Within PBEsol, In4GaB3Sb8 (space group P3m1) is found to have a cell volume per atom of 26.9 Å³ per atom.
Hf2Bi (space group I4/mmm) was studied in r2SCAN, where its cell volume per atom equals 23.5 Å³ per atom.